With r2SCAN+rVV10, we obtain for a surface O atom (bonded to Si; accepting 3 H bonds from N; level with the adsorbate-free surface's top heavy atom) beside reacted Ta(NMe2)5 (turned into C10H31N5Ta (with H from the slab, with no bond to the surface)) on β-Si3N4(0001) (6.0 OH/nm², 6.0 NH/nm²) (adsorption density 0.67 nm⁻²) (remark: the surface is metastable, as it has a lower form; other products may be lower) a bond length d(O-Si) of 1.58 Å and a shortest H···acceptor distance among hydrogen bonds accepted from N of 1.62 Å.
With r2SCAN+rVV10, we obtain for a surface O atom (bonded to Si, and to Si of the adsorbate; 0.4 Å below the adsorbate-free surface's top heavy atom) beside the adsorbed product of the step O-SiHMe(OEt)* + H2O → O-SiHMe(OH)* + EtOH (earlier: SiHMe(OEt)2 binds at O-H and loses OEt as EtOH) on amorphous SiO2 with 4.1 OH groups/nm² (adsorption density 0.69 nm⁻²) (remark: one small patch, and a learned potential made the glass; the surface is metastable, as it has a lower form; the product may have lower forms) a bond length d(O-Si) of 1.61 Å and a bond length between surface O and adsorbate Si of 1.64 Å.